Simulation summary

C$_{\mathrm{Si}}$–V$_{\mathrm{Si}}$ in 4H-silicon carbide [No. 186] (4H polytype, charge -2, spin 1, on the hexagonal site of Si and the quasi-cubic site of Si, about C1 symmetry, nucleus: C with 4 C at 1.57 to 1.69 Å, part of the defect, 1.57 Å from the atom with the most spin) was studied in DD-PBE0 on HSE06 geometries, where its ¹³C isotropic hyperfine parameter a$_{iso}$ equals -13.5 MHz, its b(¹³C) (where A∥ = a + 2b) equals 0.42 MHz and its net spin within the atom's Voronoi cell equals -0.010 electrons.
Within PBEsol on HSE06 geometries, B$_{\mathrm{C}}$–V$_{\mathrm{C}}$ in carbon [No. 227] (charge -1, spin 1, about C3v symmetry, nucleus: C with 3 C at 1.50 to 1.51 Å, with the most spin, mean of 3 alike) is found to have a ¹³C isotropic hyperfine parameter a$_{iso}$ of 110 MHz, a b(¹³C) (where A∥ = a + 2b) of 25.9 MHz and a net spin within the atom's Voronoi cell of 0.491 electrons.
Within r2SCAN on HSE06 geometries, C on O's site next to interstitial Cu in alpha-quartz SiO2 [P3221] (charge 0, spin 1/2, about C1 symmetry, nucleus: C with 2 Si at 1.76 Å and 1 Cu at 1.82 Å, part of the defect and with the most spin) (remark: in a test radical the isotropic part was over 25% off the all-electron value) is found to have a ¹³C isotropic hyperfine parameter a$_{iso}$ of 114 MHz and a b(¹³C) (where A∥ = a + 2b) of 59.3 MHz.